Computed values

formula & symmetry & theory & result \\
\hline
orthorhombic Al1 As3 B1 Ga1 & Imm2 & LDA & mean electron effective mass 0.35 electron masses \\
tetragonal Al1 Rh3 & P4/mbm & r2SCAN & resistivity from phonons at 300 K (in the basal plane) 19.57 μΩ cm; resistivity from phonons at 300 K (along c) 14.66 μΩ cm; electron-phonon coupling constant λ 0.336; electrons' mean free path at 300 K 5.976 nm \\